First-principles data

the aqueous equilibrium [Cr(HSO4)(H2O)5]²⁺ ⇌ [Cr(SO4)(H2O)5]⁺ + H⁺, ligand, in any protonation state: sulfate / PBE0-D3(BJ)/SMD//B3LYP-D4 with no outer waters and a literature proton hydration energy (remark: the same calculation in ωB97M-V/SMD missed its lab check; the method's mean absolute error on like measurements is 4.1 log units) / pKa at 25 °C -9.2
gas-phase ligand-exchange reaction ZrF4 + SiH2Cl2 → ZrHF3 + SiHCl2F / PW6B95-D3(BJ)//ωB97X-D3(BJ) (remark: not checked against measurements) / reaction enthalpy at 298 K 77.0 kJ/mol